With transition-state theory on optB88-vdW//r2SCAN+rVV10 (no better than guessing on published processes), we obtain for the initial uptake of diethylzinc with no inhibitor on bare TiN(100) versus amorphous HfO2 with 6.7 OH per nm² (precursor at 10 Pa) (remark: r2SCAN+rVV10 missed its lab check on sticking probabilities; first steps on ideal surfaces, not a film's selectivity; one patch of a glass that a learned potential made; the limits are for a further step that takes 1 s or no time; this approach missed its lab check on selectivity; uptake on TiN(100) may be too high) a lower-bound estimate of the decadic logarithm of the uptake-rate ratio of TiN(100) to HfO₂ at 150 °C of -10.9, a lower-bound estimate of the decadic logarithm of the uptake-rate ratio of TiN(100) to HfO₂ at 250 °C of -8.7, a lower-bound estimate of the decadic logarithm of the uptake-rate ratio of TiN(100) to HfO₂ at 350 °C of -7.2, an upper bound on log10(r_TiN(100)/r_HfO₂) at 150 °C of -4.9, an upper bound on log10(r_TiN(100)/r_HfO₂) at 250 °C of -3.7 and an upper bound on log10(r_TiN(100)/r_HfO₂) at 350 °C of -2.8.